| Compound | Symmetry | Case | Method | Remark | Result |
|---|---|---|---|---|---|
| CsVS2 | C2/c | - | r²SCAN | - | net magnetic moment μ 0.00 μB/atom |
| (101)-oriented ZnPrSbO surface | P4/nmm | 7.5 Å thick layer | GGA-PBEsol | - | work function Φ 3.86 eV |
| Cd7MnAs16 | C2 | middle dopant–dopant configuration | HSE06 | doubtful | computed largest Eg near the Fermi energy 0.932 eV; computed energy of the lowest unoccupied state relative to the highest occupied state 0.932 eV |
| (100)-oriented Bi2Zn2Ba surface | I4/mmm | 7.5 Å thick layer | BLYP | - | surface energy per unit area 0.31 J/m² |
| Co3MnSe4 | P-43m | neutral missing manganese atom, 32-atom simulation cell, with respect to the elemental phases | PET-OMat-S (machine-learned potential) | - | formation energy 1.50 eV |
| Ba2IrAgN | P4/mmm | C substituting for N, 1 in 6 | TM | - | density of states N(E) averaged over approximately EF ± 0.4 eV 0.392 states/eV per atom |
| Y2RhGa3 | - | (10-10) film, about 14 Å thick (on the ordered crystal's own axes), with Pb for the outermost Ga | mBEEF | - | density of states N(E) averaged over approximately EF ± 0.2 eV 0.454 states/eV per atom |
| CaPdCuGa | R3m | - | GGA-PBEsol | - | stiffness matrix element C13 24.43 GPa; stiffness matrix element C33 72.37 GPa; stiffness matrix element C44 16.79 GPa; Poisson's ratio (Hill) 0.298; longitudinal sound speed in the polycrystalline material 4.056 km s⁻¹; vt (polycrystal) 2.174 km s⁻¹ |